- MgZn2S3 (space group P6_3mc, #186), neutral Zn vacancy (site 2 of 2), relative to the pure elements, supercell of 36 atoms: DFT (r2SCAN) formation energy 4.8 eV
- Y4GaN3 (space group P6_3/mmc, #194), neutral N self-interstitial, relative to the pure elements, supercell of 48 atoms: DFT (r2SCAN) formation energy -0.1 eV
- Ge3Si (space group Pm), neutral Si vacancy (site 4 of 4), 64-atom cell, Si-rich: DFT (r2SCAN) (remark: doubtful) formation energy 3.1 eV
- In5GaP4Sb2 (space group P3m1, #156), neutral In vacancy (site 3 of 5), relative to the pure elements, supercell of 36 atoms: DFT (r2SCAN) formation energy 1.6 eV
- Mo2AlN (space group P6_3/mmc, #194), neutral N vacancy, relative to the pure elements, supercell of 32 atoms: DFT (r2SCAN) formation energy 0.8 eV
- Sc3RuAg2 (space group P4/mmm, #123), neutral Ru vacancy, relative to the pure elements, supercell of 24 atoms: r²SCAN+rVV10 formation energy 2.3 eV
- Y2Co3ZnGe4 (space group P-4m2, #115), neutral Zn-on-Y antisite defect, relative to the pure elements, supercell of 30 atoms: MACE-MPA-0 (machine-learned potential) formation energy 3.5 eV
- Zr2PdNi3Al2 (space group P3m1, #156), neutral Zr vacancy (next to 6 Al, 7 Ni and 1 Pd), relative to the pure elements, supercell of 32 atoms: optPBE-vdW formation energy 3.9 eV
- SrPbSn2O6 (space group Imm2, #44), neutral O vacancy (site 2 of 3), relative to the pure elements, supercell of 30 atoms: SevenNet-0 (machine-learned potential) formation energy 3.8 eV
- Sc5In2AlN8 (space group P2/m, #10), neutral H at an interstitial site, relative to the pure elements, supercell of 32 atoms: PET-OMat-S+D3(BJ) (machine-learned potential) formation energy 0.9 eV
- AuCu2In (space group I-4m2, #119), neutral In vacancy, relative to the pure elements, supercell of 36 atoms: r²SCAN+SOC (remark: doubtful: it includes the strain energy of another functional's geometry) formation energy 1.2 eV
- CsRb3Cu2As2 (space group Pm, #6), neutral Cs-on-Rb antisite defect (next to 4 As, 2 Cs, 4 Cu and 4 Rb), relative to the pure elements, supercell of 32 atoms: PET-OMat-S (machine-learned potential) formation energy 0.0 eV
- Ca3BPO3 (space group P6_3/mmc, #194), neutral P-on-B antisite defect, relative to the pure elements, supercell of 48 atoms: DFT (r2SCAN) formation energy 2.0 eV
- Ti3Cu4Si2 (space group P-62m, #189), neutral Ti-on-Cu antisite defect (12-fold site), relative to the pure elements, supercell of 27 atoms: vdW-DF2 (remark: doubtful: it includes the strain energy of another functional's geometry) formation energy 0.8 eV
- Fe3As (space group Pm-3n, #223), neutral Fe-on-As antisite defect, supercell of 32 atoms, under iron-rich conditions: N12 (remark: doubtful: it includes the strain energy of another functional's geometry) formation energy 0.8 eV
- Ta5Si3N (space group P6_3/mcm, #193), neutral Ta vacancy (17-fold site), relative to the pure elements, supercell of 36 atoms: PET-OMAD-S (machine-learned potential) formation energy 2.1 eV
- SrZnBiSb (space group C2/m, #12), neutral Sb-on-Bi antisite defect, relative to the pure elements, supercell of 32 atoms: hybrid DFT (HSE06) (remark: doubtful: it includes the strain energy of another functional's geometry) formation energy -0.2 eV
- HfZr5N6 (space group P-6m2), neutral Hf vacancy, 48-atom cell, from the pure elements: DFT (PBEsol) (remark: doubtful) formation energy 4.5 eV
- PdAu6 (space group P4/mmm, #123), neutral Pd self-interstitial, supercell of 28 atoms, under gold-rich conditions: WC (remark: doubtful: it includes the strain energy of another functional's geometry) formation energy -1.8 eV
- strontium lutetium oxide (space group Cmcm, #63), neutral Kr at an interstitial site, relative to the pure elements, supercell of 28 atoms: DFT (r2SCAN) (remark: doubtful) formation energy 7.5 eV
- Ta5V5Si6 (space group Amm2), neutral N interstitial, 32-atom cell, from the pure elements: DFT (r2SCAN) formation energy -3.4 eV
- Ni3Si (space group I4/mmm), neutral Ni vacancy (site 1 of 3), 32-atom cell, Ni-rich: MACE-MPA-0 (machine-learned potential) formation energy 1.2 eV
- SnSi6C7 (space group R3, #146), neutral C self-interstitial, relative to the pure elements, supercell of 28 atoms: DFT (r2SCAN) formation energy 5.4 eV
- Hf5ZrC6 (space group P-3m1, #164), neutral C vacancy (site 1 of 3), relative to the pure elements, supercell of 36 atoms: DFT (PBEsol) formation energy 1.0 eV
- Sc2IrInO8 (space group Cmmm, #65), neutral In-on-Sc antisite defect, relative to the pure elements, supercell of 24 atoms: hybrid DFT (HSE06) (remark: doubtful: it includes the strain energy of another functional's geometry) formation energy 5.5 eV
- MnCo7 (space group Fm-3m, #225), neutral He at an interstitial site, supercell of 32 atoms, under cobalt-rich conditions: DFT (r2SCAN) (remark: doubtful) formation energy 4.8 eV
- Sc2WBiO8 (space group Cmmm, #65), neutral Bi-on-Sc antisite defect, relative to the pure elements, supercell of 24 atoms: mBEEF (remark: doubtful: it includes the strain energy of another functional's geometry) formation energy 7.4 eV
- Mg2Zn4Se3Te3 (space group Cm, #8), neutral Se vacancy (site 2 of 3), relative to the pure elements, supercell of 36 atoms: hybrid DFT (HSE06) formation energy 3.8 eV
- In3AlP2As2 (space group P3m1, #156), neutral Al self-interstitial, relative to the pure elements, supercell of 32 atoms: DFT (r2SCAN) formation energy 2.6 eV
- Rb2NbCl6 (space group Fm-3m), neutral Nb vacancy, 36-atom cell, from the pure elements: r²SCAN+SOC (remark: doubtful: it includes the strain energy of another functional's geometry) formation energy 6.4 eV
- YSc5Ga2N8 (space group Cm), neutral Ga vacancy (5-fold site), 48-atom cell, from the pure elements: MACE-MPA-0 (machine-learned potential) formation energy 2.7 eV
- Zr2FeNi9 (space group P4/mmm), neutral Zr-on-Ni antisite (site 4 of 4), 48-atom cell, from the pure elements: DFT (r2SCAN) formation energy 1.3 eV